Computed values

Crystal; Space group; Case; Method; Result
trigonal BaFeO₆Te; P312, No. 149; -; r2SCAN+U; calculated energy gap 0.41 eV
rhombohedral Al₂As₂CaO₇; R32, No. 155; -; r2SCAN; atomic volume 14.4 Å³ per atom
trigonal SeTeZr; P3m1, No. 156; -; r2SCAN+rVV10; atomic volume 28.4 Å³ per atom
orthorhombic AlP₃Si; Pnma, No. 62; -; r2SCAN; bulk modulus B0 92 GPa
monoclinic H₂LiPSe₂; C2/m, No. 12; -; diffusion Monte Carlo on cohesion (with LDA's fixed nodes); DMC cohesive energy 2.91 eV atom⁻¹
orthorhombic AlSbSe₃; Cmc2₁, No. 36; (010) surface plane; r2SCAN+rVV10; γ_surf 0.13 J m-2
half-Heusler TiPdSn; F-43m; -; r2SCAN; atomic volume 19.6 Å³ per atom
KZnAs; P63/mmc; -; r2SCAN; "theoretical density 3.79 g cm⁻³; energy relative to competing phases -104 meV atom⁻¹; cohesive energy per atom 2.33 eV atom⁻¹"
tetragonal ordered Mg₀.₅Zn₀.₅SiP₂; I4̄, No. 82; (110) surface plane; r2SCAN; γ_surf 0.91 J m-2
monoclinic FeMnSi₂; P2₁, No. 4; -; r2SCAN; "highest magnetic moment on any atom 1.99 μ_B; μ_0M_s 0.81 T; unsigned degree of spin polarisation at EF 67 %; FM stabilisation energy against the most favourable competing order 21.2 meV per magnetic atom"
monoclinic Ba₂Ir₃O₈; C2/m, No. 12; -; r2SCAN; bulk modulus B0 121 GPa
tetragonal Ag₂MgSiTe₄; I4̄2m, No. 121; -; r2SCAN+rVV10; bulk modulus B0 46 GPa